DFT results

Co4IrAl5 (P4/mmm); r2SCAN; Co spin moment magnitude (with SOC) 0.57 Bohr magnetons
CuO6Pd2Pt (No. 65); r2SCAN+U; Cu spin moment magnitude (with SOC) 0.64 Bohr magnetons; net spin moment μ_S from a spin-orbit calculation 0.87 μB per formula unit
CaMoO6Sb (No. 15); r2SCAN+U; Mo spin moment magnitude (with SOC) 0.53 Bohr magnetons
Ca3I8Mn (No. 166); r2SCAN+U+rVV10; Mn spin moment magnitude (with SOC) 4.66 Bohr magnetons
Ca3Mn2O9W (No. 14); r2SCAN+U; Mn spin moment magnitude (with SOC) 3.37 Bohr magnetons; net spin moment μ_S from a spin-orbit calculation 8.00 μB per formula unit
Cs2MgPuBr6 (Fm-3m); r2SCAN+rVV10; Pu spin moment magnitude (with SOC) 5.34 Bohr magnetons; net spin moment μ_S from a spin-orbit calculation 5.86 μB per formula unit
MgV2I6 (C2/m); r2SCAN+U+rVV10; V spin moment magnitude (with SOC) 2.71 Bohr magnetons
O2Pu2Te (No. 139); r2SCAN; Pu spin moment magnitude (with SOC) 4.17 Bohr magnetons; net spin moment μ_S from a spin-orbit calculation 9.68 μB per formula unit
FeMg14Sn (No. 187); r2SCAN; Fe spin moment magnitude (with SOC) 3.15 Bohr magnetons; net spin moment μ_S from a spin-orbit calculation 2.32 μB per formula unit
Sc2CrRe3 (R-3m); r2SCAN; Cr spin moment magnitude (with SOC) 2.16 Bohr magnetons
Ag3Br6I2Np (No. 12); r2SCAN+U; Np spin moment magnitude (with SOC) 2.86 Bohr magnetons
Eu2O7Pb2 (No. 227); r2SCAN; Eu spin moment magnitude (with SOC) 5.98 Bohr magnetons; net spin moment μ_S from a spin-orbit calculation 11.95 μB per formula unit
AcUHfS6 (P-31c); r2SCAN+rVV10; U spin moment magnitude (with SOC) 1.08 Bohr magnetons
TaMnRuRh (F-43m); r2SCAN; Mn spin moment magnitude (with SOC) 3.97 Bohr magnetons; Ru spin moment magnitude (with SOC) 0.47 Bohr magnetons; Rh spin moment magnitude (with SOC) 0.46 Bohr magnetons; net spin moment μ_S from a spin-orbit calculation 4.90 μB per formula unit
Cl5Cs2OU (No. 107); r2SCAN+U; U spin moment magnitude (with SOC) 0.73 Bohr magnetons; net spin moment μ_S from a spin-orbit calculation 0.94 μB per formula unit
Br9Cs3KPu2 (No. 12); r2SCAN+rVV10; Pu spin moment magnitude (with SOC) 4.99 Bohr magnetons
BiCu2RuO6 (C2/c); r2SCAN; Cu spin moment magnitude (with SOC) 0.47 Bohr magnetons; Ru spin moment magnitude (with SOC) 1.29 Bohr magnetons; net spin moment μ_S from a spin-orbit calculation 0.99 μB per formula unit
Br8KTcTl2 (No. 10); r2SCAN+rVV10; Tc spin moment magnitude (with SOC) 1.92 Bohr magnetons; net spin moment μ_S from a spin-orbit calculation 2.05 μB per formula unit
Mn2O6SnZr (No. 146); r2SCAN+U; Mn spin moment magnitude (with SOC) 4.17 Bohr magnetons
Cs2VI5Cl (Cm); r2SCAN+U+rVV10; V spin moment magnitude (with SOC) 1.66 Bohr magnetons; I spin moment magnitude (with SOC) 0.08 Bohr magnetons; net spin moment μ_S from a spin-orbit calculation 1.43 μB per formula unit
BiCoFeO5 (No. 55); r2SCAN+U; Fe spin moment magnitude (with SOC) 3.72 Bohr magnetons
F8Pb2Re (No. 2); r2SCAN+rVV10; Re spin moment magnitude (with SOC) 1.43 Bohr magnetons
F6Hg3Se2V (No. 12); r2SCAN+U+rVV10; V spin moment magnitude (with SOC) 0.79 Bohr magnetons; net spin moment μ_S from a spin-orbit calculation 1.00 μB per formula unit
CrLaO6U (No. 163); r2SCAN+U; Cr spin moment magnitude (with SOC) 2.40 Bohr magnetons